Simulation summary

Crystal & Space group & System & Theory & Remark & Isotropic hyperfine coupling constant of ⁶⁷Zn [MHz] & ⁶⁷Zn anisotropic hyperfine constant b (A∥ = a + 2b) [MHz] \\
\hline
wurtzite ZnO & P63mc & Ru on Zn's site, charge +1, spin 5/2, about C3v symmetry, nucleus: Zn with 4 O at 1.95 to 2.02 Å, 3.29 Å from the atom with the most spin, mean of 3 alike & PBEsol on HSE06 geometries & the isotropic part lacks core polarization & 1.34 & 0.28 \\